DFT results

| crystal | symmetry | case | theory | remark | result |
|---|---|---|---|---|---|
| monoclinic HfO2 | P21/c | interstitial W, net spin 0 μB at charge +6 and 1 μB at charge +5 | DD-r2SCAN | an unsure charge correction; such values missed their lab check | vertical emission energy for radiative electron capture at charge state +6 4.29 eV; vertical photoionisation energy for electron release from charge state +5 6.25 eV |
| F diffusion along the Cu(111)/N-terminated TiN(111) coincidence interface | - | surface cell ratio 4:3, misorientation 30°, ε1 = -2.4% and ε2 = -2.4% in TiN | r²SCAN | this method missed its lab check; an idealized interface; some host atoms leave their sites in the lowest form | E$_m$ of interstitial F along [$\bar{1}$01] 0.43 eV; E$_m$ of interstitial F along [1$\bar{2}$1] 0.43 eV |